According to DFT-PBE, a substitutional nitrogen impurity at the carbon site (N_C) (site 1 of 6) in MoSi2C3 in P3m1, no. 156 (site fraction 1/24) has a DOS within ~0.4 eV of EF of 0.366 states/eV per atom.
At the DFT-PBE level, W shows a DOS within ~0.4 eV of EF of 0.469 states/eV per atom.
According to DFT (LDA), a substitutional antimony impurity at the tellurium site (Sb_Te) in TiMoS2Te2 in P-6m2, no. 187 (site fraction 1/8) has a DOS within ~0.4 eV of EF of 0.621 states/eV per atom, a net μ_spin per cell of 0.000 Bohr magnetons and a maximum local spin moment of 0.000 Bohr magnetons.
According to GFN1-xTB (tight binding), Si2CGe in Pmm2 has a DOS within ~0.4 eV of EF of 0.164 states/eV per atom.
At the RPBE level, CsHg2 in Fd-3m (remark: doubtful) shows a DOS within ~0.4 eV of EF of 0.725 states/eV per atom.
According to RPBE, MgCo6Si4Ge2 in P3m1 has a DOS within ~0.4 eV of EF of 0.487 states/eV per atom.
According to DFT-PBEsol, LiCu3 in I4/mmm, no. 139 (remark: doubtful) has a DOS within ~0.4 eV of EF of 0.316 states/eV per atom.
At the DFT-PBEsol level, a neutral Al vacancy in Re2AlB2 in Cmmm (25-atom cell) shows a DOS within ~0.4 eV of EF of 0.307 states/eV per atom.
According to optB88-vdW, Fe4Mn2CoPt in P4/mmm, no. 123 has a DOS within ~0.4 eV of EF of 1.240 states/eV per atom, a DOS spin polarization near EF of 4.03 % and a maximum local spin moment of 2.460 Bohr magnetons.
At the DFT (LDA) level, a neutral indium-on-gallium antisite defect (In_Ga) in ordered Ga0.5In0.5Sb in P3m1, no. 156 (36 atoms/cell) shows a DOS within ~0.4 eV of EF of 0.057 states/eV per atom.
At the DFT-PBEsol level, Sn substituting for Al (next to 6 Al, 2 Cu, 2 Mo and 2 Ta) in TaMoCuAl5 in P4/mmm (1 in 20) shows a DOS within ~0.4 eV of EF of 0.310 states/eV per atom.
At the r2SCAN+D3(BJ)-ATM+SOC level, La substituting for K (19-fold site) in K2Ag8Te3Se3 in Pmm2 (1 in 4) shows a DOS within ~0.4 eV of EF of 0.214 states/eV per atom.